Computed values

We ran PBEsol on cubic Li3Bi [Fm-3m] and found that its electron effective mass is 0.35 m₀. When Zn2SSe [P3m1] ((0001) plane strained biaxially by +2.25%) is calculated with LAK, the electron effective mass is 0.19 m₀. We ran PBE on Sc3AlO6 [Cm] (-0.8% uniaxial strain along [010]) and found that its electron effective mass is 1.62 m₀. We ran PBEsol on Cs2SiCl2F4 [I4/mmm] (+1% biaxial strain in the (110) plane) and found that its electron effective mass is 0.50 m₀. When BeHg3Zn2S6 [Cm] is calculated with LDA, the electron effective mass is 0.07 m₀. When NaAlTe2 [I4/mcm] (uniaxial strain ∥ [100]: +3%) is calculated with SCAN, the electron effective mass is 0.31 m₀. When HfTiO4 [Pc] is calculated with PBEsol (remark: doubtful), the electron effective mass is 2.90 m₀. We ran PBEsol on Na5LiF6 [C2/m] (-0.5% uniaxial strain along [100]) and found that its electron effective mass is 0.58 m₀.